Computed values

When the gas-phase oxidative addition Ir(MeCp) + HI → IrH(MeCp)I is calculated with ωB97X-D3(BJ), the Hirshfeld partial charge on the Ir atom of the first reactant is 0.03 e, the I–H bond length (reacting bond, second reactant) is 1.61 Å, the MBO(I–H) for the reacting bond in the second reactant is 0.99 and the q$_{Hirshfeld}$(I) in reactant 2 is -0.06 e.
When the gas-phase oxidative addition Ir(C2H4)Cp + CH3OH → IrH(C2H4)(CH3O)Cp is calculated with ωB97X-D3(BJ), the Hirshfeld partial charge on the Ir atom of the first reactant is 0.16 e, the O–H bond length (reacting bond, second reactant) is 0.96 Å, the MBO(O–H) for the reacting bond in the second reactant is 0.98 and the q$_{Hirshfeld}$(O) in reactant 2 is -0.26 e.
We ran ωB97X-D3(BJ) on the oxidative addition reaction Ir(acac)(CO)$_2$ + H$_2$ → IrH$_2$(acac)(CO)$_2$ in the gas phase (acac: acetylacetonate) and found that its Hirshfeld partial charge on the Ir atom of the first reactant is 0.09 e, its H-H bond length (reacting bond, second reactant) is 0.76 Å and its Mayer bond order for the H-H bond of the second reactant that undergoes reaction is 1.00.
We ran ωB97X-D3(BJ) on the gas-phase reaction Ir(acac) + NH$_3$ → IrH(acac)(NH$_2$) (acac: acetylacetonate) and found that its Hirshfeld partial charge on the Ir atom of the first reactant is 0.05 e, its N–H bond length (reacting bond, second reactant) is 1.01 Å, its MBO(N–H) for the reacting bond in the second reactant is 1.00 and its q$_{Hirshfeld}$(N) in reactant 2 is -0.33 e.